LAK on r2SCAN geometries gives a Ga atom (bonded to 4 O at 1.81 to 1.89 Å) in amorphous oxide with a metal composition of In:Ga:Zn = 1:3:2 (defect-free, melt-quenched sample 5) (remark: such values missed their lab check; a learned potential made the glass) a C_Q(⁷¹Ga) of 21.0 MHz.
r2SCAN with semicore states gives a Ga atom (bonded to 4 O at 1.83 to 1.89 Å) in amorphous InGaZnO4 (cooled at 3 K/ps) (defect-free, quenched sample 5) (remark: such values missed their lab check; a learned potential made the glass) a C_Q(⁷¹Ga) of -16.7 MHz.